Simulation summary

When outward diffusion of H at the Al/Sc-terminated Al3Sc(111) surface (the most weakly bound atom of an adsorbed layer of 10.3 H atoms/nm² (9 per cell), with the others left on the surface, from its most stable site up to 2.15 Å deep to that on the surface) is calculated with BEEF-vdW on rescaled rev-vdW-DF2 geometries (remark: not checked against measurements; the saddle leads to a state with another adatom moved), the overall energy barrier without zero-point correction is 0.38 eV.
When the gas-phase reaction ScHCl2 → ScCl2 + H is calculated with a collision-limit estimate on PBE0-D3(BJ) (remark: not checked against measurements), the log10(k∞,max/s⁻¹) at 200 °C is -14.4, the log10(k∞,max/s⁻¹) at 300 °C is -9.1 and the log10(k∞,max/s⁻¹) at 400 °C is -5.3.